Calculated properties

formula  case  theory  remark  segregation energy from the fifth atomic layer to the top atomic layer (a covered site) (negative if favourable) [eV]
H-terminated GaN(0001)-(2×2) with N adatoms  neutral Mg atom on Ga's site, 1.05 nm² cell  HSE06-D3(BJ)//r2SCAN+rVV10  r2SCAN+rVV10 missed its lab check; includes a rearrangement of the surface; other bonds change too; the polar slab has an unscreened field  -0.91